Simulation summary

[rev-vdW-DF2] KIBr2 (space group P6_3/mmc): elastic stiffness c44 = -0.85 GPa
[PET-OMAD-S (machine-learned potential)] LaYAl2In2 (space group P-3m1): elastic stiffness c44 = 52.02 GPa, polycrystalline Poisson's ratio ν (Hill average) = 0.239, polycrystalline longitudinal elastic wave velocity vl = 4.324 km/s, shear sound speed (polycrystalline) = 2.533 km/s, Debye temperature from elastic constants = 289.7 K
[MACE-MPA-0+D3(BJ) (machine-learned potential)] RbK2LaBr6 (space group R3): elastic stiffness c44 = 3.47 GPa, polycrystalline Poisson's ratio ν (Hill average) = 0.375, polycrystalline longitudinal elastic wave velocity vl = 2.310 km/s, shear sound speed (polycrystalline) = 1.034 km/s, Debye temperature from elastic constants = 100.9 K
[SevenNet-0 (machine-learned potential)] Sr3CaH8 (space group I4/mmm): elastic stiffness c44 = 23.14 GPa, polycrystalline Poisson's ratio ν (Hill average) = 0.230, polycrystalline longitudinal elastic wave velocity vl = 4.883 km/s, shear sound speed (polycrystalline) = 2.890 km/s, Debye temperature from elastic constants = 380.4 K